DFT results

Q: What does DFT-r2SCAN give for the (001) surface of Hf7ZrO16 (P-1) (ending in 2 O over 2 Hf, 2 O, 2 O and HfZr, from the bulk band edges)?
A: The electron affinity is 2.40 eV.